When NbWAl6 (P4/mmm) (P = 16 GPa) is calculated with DFT-r2SCAN, the unit cell dimension a is 3.705 angstrom, the lattice constant c is 8.149 angstrom, the ρ is 6.513 g/cc, the mean nearest-neighbor separation is 2.620 angstrom, the smallest first-neighbour distance of aluminum is 2.620 angstrom and the maximum distance from Al to its first-shell neighbors is 2.773 angstrom.